amorphous Ta₅₀N₃₂O₁₈ with one Ta atom replaced by Zn (sample mean, one value per site) was studied in r²SCAN (remark: not checked against measurements; a learned potential made the glass; only 2 sites gave a value; sites were chosen for an easy hop of the host's atom), where its vacancy binding energy, E_b, with a neighbouring Ta vacancy (positive if attractive) equals 0.04 eV, its vacancy-mediated migration barrier into an adjacent Ta vacancy equals 0.81 eV and its activation energy of the vacancy hop relative to that of Ta itself (difference in barriers minus vacancy binding) equals -1.14 eV.
amorphous Ta₄N₅ with one Ta atom replaced by Sb (sample mean, one value per site) was studied in r²SCAN (remark: not checked against measurements; a learned potential made the glass; some hops differ from the host atom's; some hops don't start from their lowest state; sites were chosen for an easy hop of the host's atom), where its vacancy binding energy, E_b, with a neighbouring Ta vacancy (positive if attractive) equals -0.03 eV.